First-principles data

At the PET-OMAD-S (machine-learned potential) level, CHf<sub>2</sub>N<sub>3</sub>Zr<sub>2</sub> (space group Cmmm, orthorhombic) shows an E<sub>form</sub> of -1.76 eV atom⁻¹.
According to DFT (PBEsol), MoSiSn (space group P3<sub>2</sub>12, trigonal) has an E<sub>form</sub> of -0.08 eV atom⁻¹.
According to rev-vdW-DF2, 1T-CrTe<sub>2</sub> (space group P-3m1, trigonal) has an E<sub>form</sub> of -0.15 eV atom⁻¹.
At the PW91 level, NbO<sub>4</sub>Y (space group P2/c, monoclinic) (remark: doubtful: it includes the strain energy of another functional's geometry) shows an E<sub>form</sub> of -3.26 eV atom⁻¹.
At the DFT-LDA level, ordered Mg<sub>0.75</sub>Zn<sub>0.25</sub>O (space group I4/mmm, tetragonal) (remark: doubtful: it includes the strain energy of another functional's geometry) shows an E<sub>form</sub> of -2.80 eV atom⁻¹.
At the SevenNet-0 (machine-learned potential) level, Cd5AgIn2 (space group I4/mmm) shows an E<sub>form</sub> of 0.02 eV atom⁻¹.
At the SevenNet-0 (machine-learned potential) level, Mg3Zn2CdO6 (space group P31m) shows an E<sub>form</sub> of -1.99 eV atom⁻¹.
At the SCAN level, As<sub>2</sub>Ga<sub>3</sub>Sb (space group P3m1, trigonal) (remark: doubtful: it includes the strain energy of another functional's geometry) shows an E<sub>form</sub> of -0.27 eV atom⁻¹.
At the DFT (PBE) level, ordered Zr<sub>0.75</sub>Ti<sub>0.25</sub>Te<sub>2</sub> (space group P2/m, monoclinic) (remark: doubtful: it includes the strain energy of another functional's geometry) shows an E<sub>form</sub> of -0.81 eV atom⁻¹.
According to MACE-MPA-0 (machine-learned potential), MgZn3Ge4O12 (space group C2) has an E<sub>form</sub> of -1.86 eV atom⁻¹.
According to DFT (PBE), ordered Ta<sub>1.5</sub>Nb<sub>0.5</sub>VAs<sub>0.5</sub>P<sub>2.5</sub> (space group Cm, monoclinic) (remark: doubtful: it includes the strain energy of another functional's geometry) has an E<sub>form</sub> of -0.84 eV atom⁻¹.
According to revPBE, GaO<sub>3</sub>Sc (space group R32, rhombohedral) has an E<sub>form</sub> of -2.46 eV atom⁻¹.
According to optB88-vdW, Ge<sub>3</sub>LaNb (space group P6<sub>3</sub>/mmc, hexagonal) (remark: doubtful: it includes the strain energy of another functional's geometry) has an E<sub>form</sub> of -0.61 eV atom⁻¹.
According to DFT (PBEsol), Co<sub>6</sub>Pd (space group C2/m, monoclinic) has an E<sub>form</sub> of 0.06 eV atom⁻¹.
According to DFT (PBE), Hf<sub>2</sub>O<sub>8</sub>SnZr (space group Pm, monoclinic) has an E<sub>form</sub> of -2.91 eV atom⁻¹.
According to PET-MAD-S 1.6 (machine-learned potential), AlGaS<sub>3</sub> (space group Cc, monoclinic) has an E<sub>form</sub> of -1.06 eV atom⁻¹.
According to DFT-LDA, ordered Si<sub>0.3125</sub>Ge<sub>0.6875</sub> (space group Pm, monoclinic) has an E<sub>form</sub> of 0.02 eV atom⁻¹.
According to rVV10, ScSnGeSbSeS4 (space group P3m1) has an E<sub>form</sub> of -0.80 eV atom⁻¹.
At the PET-MAD-S 1.6 (machine-learned potential) level, ZnCdSeTe (space group Cm) shows an E<sub>form</sub> of -0.66 eV atom⁻¹.
At the DFT (r2SCAN) level, Sc3Y2AlN6 (space group C2) shows an E<sub>form</sub> of -1.85 eV atom⁻¹.
At the MACE-MPA-0 (machine-learned potential) level, AsCd<sub>2</sub>Cl (space group P3m1, trigonal) (remark: doubtful: it relaxed to a cell whose proportions differ from the given one's by over 8%) shows an E<sub>form</sub> of -0.41 eV atom⁻¹.
At the MACE-MPA-0+D3(BJ) (machine-learned potential) level, STeW (space group R3m, rhombohedral) shows an E<sub>form</sub> of -0.46 eV atom⁻¹.
According to PET-MAD-S 1.6 (machine-learned potential), CMo<sub>3</sub>P<sub>2</sub> (space group R32, rhombohedral) has an E<sub>form</sub> of -0.36 eV atom⁻¹.
According to PET-OMat-S+D3(BJ) (machine-learned potential), Mo<sub>3</sub>S<sub>4</sub>SeTe (space group Cm, monoclinic) has an E<sub>form</sub> of -0.83 eV atom⁻¹.
According to PBE+D3(BJ), In<sub>2</sub>Te<sub>4</sub>Zn (space group I-42m, tetragonal) has an E<sub>form</sub> of -0.28 eV atom⁻¹.
According to DFT (PBEsol), AgPS<sub>3</sub> (space group C2/m, monoclinic) has an E<sub>form</sub> of -0.19 eV atom⁻¹.
At the DFT (PBEsol) level, Fe<sub>2</sub>InSb (space group P2<sub>1</sub>, monoclinic) (remark: doubtful) shows an E<sub>form</sub> of 0.20 eV atom⁻¹.
At the PET-OMat-S (machine-learned potential) level, CoLa<sub>2</sub>Ni<sub>7</sub>Zn<sub>2</sub> (space group P-6m2, hexagonal) shows an E<sub>form</sub> of -0.29 eV atom⁻¹.
According to PET-OMAD-S (machine-learned potential), In2GaAsP2 (space group Cc) has an E<sub>form</sub> of -0.25 eV atom⁻¹.
According to SevenNet-l3i5 (machine-learned potential), Ge<sub>2</sub>MgO<sub>5</sub> (space group Cmcm, orthorhombic) has an E<sub>form</sub> of -1.87 eV atom⁻¹.
At the DFT (PBEsol) level, Ag2AlGaTe4 (space group I-4) shows an E<sub>form</sub> of -0.26 eV atom⁻¹.
At the r2SCAN+D4 level, BiSb<sub>3</sub>Se<sub>2</sub>Te<sub>4</sub> (space group Cm, monoclinic) (remark: doubtful: it includes the strain energy of another functional's geometry) shows an E<sub>form</sub> of -0.20 eV atom⁻¹.